a-SiO2 with a surface OH coverage of 4.1 per nm², reaction Ru(chd)(CO)3 → Ru(chd)(CO)2* + CO (Ru(chd)(CO)3 = tricarbonyl(1,3-cyclohexadiene)ruthenium), 1.45 nm² cell
functional: rev-vdW-DF2//r2SCAN+rVV10
remark: r2SCAN+rVV10 missed its lab check on barriers; a lower path may exist; one patch of a glass that a learned potential made; the slab has a lower form
barrier height measured from the adsorbed state: 1.80 eV
apparent barrier (transition state vs. separated reactants): 0.99 eV

hydrogenated amorphous silicon carbide (SiC:H) with 42% H (modelled as Si40C44H60), reaction Si-Si + NH3 → Si-NH2 + H-Si of one molecule with one Si-Si bond, at one 2.33 Å bond picked as typical, with the attacked Si bonded to 1 H, 1 C and 2 Si, and the leaving Si to 3 C and 1 Si at angles of 99°, 103° and 114° to the bond
functional: r2SCAN+rVV10
remark: the glass is a bond-switching model
calculated band gap at Γ of the host cell before the molecule is added: 3.16 eV
calculated Eg (supercell, Γ, pre-reaction complex): 2.27 eV
calculated electronic gap of the cell at k = 0 in the transition state (TS): 2.64 eV
calculated Γ-point band gap of the product supercell: 3.02 eV